At the r2SCAN+rVV10 level, the ligand transfer F* + SiHCl(CH3)2 → Cl* + SiHF(CH3)2, which hands Cl to a top Ga atom (originally bonded to 5 F) on amorphous GaF₃ (simulation cell with a 1.39 nm² cross-section parallel to the surface) (remark: one site of one small amorphous model) shows a Bader charge of the reacting F atom at the transition state of -0.80 e, a Bader charge of the reacting Ga atom at the transition state of 2.13 e, a Bader charge of the reacting Si atom at the transition state of 2.90 e and a Bader charge of the reacting Cl atom at the transition state of -0.61 e.